First-principles data

r²SCAN+rVV10 predicts that K2NaLiI4 in Imma has a Li–I nearest-neighbor distance of 3.12 angstrom, a Na–I nearest-neighbor distance of 3.21 angstrom and a K–I nearest-neighbor distance of 3.41 angstrom.
r2SCAN gives Ba5IrIn in C2/c a volume of 48.5 Å³ per atom.